Calculated properties

formula, space group, case, theory, remark, result
HfO2, Pca21, "Al on Hf's site, charge +1, spin 1, about C1 symmetry", DD-PBE0 on HSE06 geometries, "a lower, rearranged state exists; the electron may be partly the host's own", total spin population on the Al atoms -0.01 electrons; total spin population on the Hf atoms -0.04 electrons; total spin population on the O atoms 2.06 electrons
wurtzite AlN, -, "H-O pair (Hᵢ–O_N), +1 charge state, S = 1/2, symmetry close to Cs", PBEsol on HSE06 geometries, this charge is never the stable one, total spin population on the Al atoms 0.10 electrons; total spin population on the H atoms 0.47 electrons; total spin population on the N atoms 0.40 electrons; total spin population on the O atoms 0.03 electrons
diamond cubic Si, Fd-3m, "Al on Si's site next to Al on Si's site, charge -1, spin 1/2, about D3d symmetry", PBEsol on HSE06 geometries, -, total spin population on the Al atoms 0.46 electrons; total spin population on the Si atoms 0.54 electrons
α-Al₂O₃, -, "vacancy-Ge pair (v_Al–Ge_Al), q = 0, S = 1, approximate C1 symmetry", DD-PBE0 on HSE06 geometries, the ground state is unsure, total spin population on the Al atoms -0.03 electrons; total spin population on the Ge atoms 0.00 electrons; total spin population on the O atoms 2.03 electrons
HfZrO₄, "Pc, No. 7", "substitutional Al impurity at the Zr site (Al_Zr), spin-1/2 center of approximate C1 symmetry in the 0 charge state, polar o-phase, Hf and Zr ordered on alternate (001) planes", DD-PBE0 on HSE06 geometries, "a lower, rearranged state exists", total spin population on the Al atoms -0.01 electrons; total spin population on the Hf atoms -0.01 electrons; total spin population on the O atoms 1.03 electrons; total spin population on the Zr atoms -0.01 electrons
low quartz (SiO₂), -, "B-Al pair (B_Si–Al_Si), charge state -1, total spin 1/2, approximate point group C1", r²SCAN on HSE06 geometries, "HSE06, which gave the structure, may spread the hole too far", total spin population on the Al atoms -0.01 electrons; total spin population on the B atoms -0.02 electrons; total spin population on the O atoms 1.02 electrons; total spin population on the Si atoms 0.00 electrons
4H-SiC, -, "C-Al pair (Cᵢ–Al_Si), 4H host, nearly Cs-symmetric S = 1/2 center at the silicon k site, net charge 0", PBEsol on HSE06 geometries, -, total spin population on the Al atoms 0.00 electrons; total spin population on the C atoms 0.74 electrons; total spin population on the Si atoms 0.26 electrons
C, Fd-3m, "Al on C's site, charge 0, spin 1/2, about C3v symmetry", DD-PBE0 on HSE06 geometries, -, total spin population on the Al atoms 0.06 electrons; total spin population on the C atoms 0.94 electrons